DFT results

When the reaction CoCp(CO)2 → Co(C5H5)(CO)* + CO (neutral ligand's displacement) on hydroxylated m-HfO2(-111) with 2.3 terminal and 2.3 bridging OH groups per nm² (1.31 nm² surface cell) is calculated with r2SCAN+rVV10 (remark: not checked against measurements; a spin crossing wasn't calculated; the barrier may be largely the molecule's release from another site), the maximum uphill energy along the full pathway through desorption, from any state to any later one is 1.77 eV.
When outward migration of nitrogen at the Si/Ti-terminated (0001) surface of Ti5Si3 (least tightly bound of 5 adsorbed N per cell (10.4 per nm²), returning to its most stable surface site from its most stable site up to 2.15 Å below, with the others kept on the surface) is calculated with rev-vdW-DF2 (remark: not checked against measurements; metastable, as a structure with one of the layer's atoms under the surface lies lower; the highest saddle may be that of a move along the surface), the overall activation energy (no ZPE) is 3.66 eV.